First-principles data

| crystal | space group | case | functional | remark | result |
|---|---|---|---|---|---|
| free-standing ZrO2 slab (parent phase: tetragonal P42/nmc, orientation: (001), cation layers: 6) | - | (a, b, c) = (3.6, 3.6, 5.2) Å for indexing, bare slab in a (2 × 1) simulation cell | HSE06 on r2SCAN+rVV10 geometries | not checked against measurements | specific surface energy (mean of both faces) 1.27 J/m²; energy difference E − Em (m: bulk monoclinic P21/c phase) 437.5 meV per cation; relative energy of the parent bulk polymorph, referenced to bulk monoclinic P21/c 95.3 meV per cation; absolute difference in E_vac between the top and bottom surfaces 0.00 eV |
| polar o-phase (Pca21) HfO2 (111) film with 5 layers of metal ions and vacuum on both sides | - | ε_biaxial = +3%, 1 OH⁻(ads) on P+ and 1 H⁺(ads) on P− per cell of area 48 Å², polar axis ∥ [001] | r2SCAN on r2SCAN+rVV10 geometries | not checked against measurements | specific surface energy (mean of both faces, relative to the equally strained crystal and free H2O at 0 K) 1.20 J/m²; energy relative to the bulk monoclinic (P21/c) phase without strain and free H2O at 0 K 473.1 meV per cation; bulk energy difference ΔE (equally strained parent crystal minus unstrained monoclinic P21/c) 116.9 meV per cation; E_ads per charge pair put on the faces of the bare film by taking up H2O (negative if favourable) -2.085 eV |
| a free-standing (011) film of 8 cation layers cut from polar orthorhombic (Pca21) Hf0.5Zr0.5O2 | - | polar axis c, Hf and Zr in alternate planes, with 1 × (Cl⁻ added on the positive face and H⁺ added on the negative face) per 37 Å² cell | r2SCAN+rVV10 | not checked against measurements | specific surface energy (mean of both faces, relative to the crystal and free HCl at 0 K) 1.30 J/m²; formation energy relative to monoclinic P21/c bulk and gas-phase HCl at 0 K 420.3 meV per cation; relative energy of the parent bulk polymorph, referenced to bulk monoclinic P21/c 38.7 meV per cation |
| free-standing (110) film of 10 cation layers cut from zinc blende (F-43m) GaN | - | indices in the a, b, c = 4.5, 4.5, 4.5 Å setting, adsorbate-free | r2SCAN on r2SCAN+rVV10 geometries | not checked against measurements | specific surface energy (mean of both faces) 2.03 J/m²; energy relative to bulk wurtzite (P63mc) 376.6 meV per cation; energy of the crystal that it was cut from relative to the bulk wurtzite (P63mc) phase 13.8 meV per cation; absolute difference in E_vac between the top and bottom surfaces 0.00 eV |
| (331)-oriented iridium surface | No. 225 | vicinal to (111), no surface reconstruction | r2SCAN+rVV10 on rescaled PBEsol geometries | not checked against measurements | specific surface energy 3.35 J/m² |
| Al3Ti | I4/mmm | (101) surface, outer planes as cut: Al/Ti/Al/Al at depths of 0.0/0.9/1.8/2.6 Å, axes: 3.8 × 3.8 × 8.6 Å | RPBE//rev-vdW-DF2 | not checked against measurements | specific surface energy (at mid-range chemical potentials) 1.98 J/m² |
| unsupported (001) thin film of β-phase (C2/m) Ga2O3 with a thickness of 6 cation layers | - | hkl for a 12.2 × 3.0 × 5.8 Å cell, 2×1 in-plane cell, +1 NH3 per face per 37 Å² | r2SCAN on r2SCAN+rVV10 geometries | not checked against measurements | specific surface energy (mean of both faces, relative to the crystal and free NH3 at 0 K) 0.74 J/m²; energy relative to the bulk β (C2/m) phase and free NH3 at 0 K 142.9 meV per cation; average adsorption energy E_ads per NH3 molecule, referenced to the clean slab (negative if favourable) -2.036 eV |
| (110)-oriented platinum monosilicide surface | No. 62 | outer planes as cut: Si/Pt/Pt/Si at depths of 0.0/0.5/0.6/1.1 Å, axes: 5.7 × 3.6 × 6.0 Å | RPBE//rev-vdW-DF2 | not checked against measurements | specific surface energy 1.17 J/m² |